Computed values

Compound, Symmetry, Case, Theory, Result
Mo2TiSi2C5, "R3m, No. 160", +2% equibiaxial strain in (0001), LDA, D(E) averaged from about 0.2 eV below to about 0.2 eV above EF 0.404 states/eV per atom; elastic strain energy 10.32 meV/atom; mean in-plane normal stress in the tension-positive convention 6.961 GPa
Au2Ge2BiSb, "Pm, No. 6", -, rev-vdW-DF2, D(E) averaged from about 0.4 eV below to about 0.4 eV above EF 0.477 states/eV per atom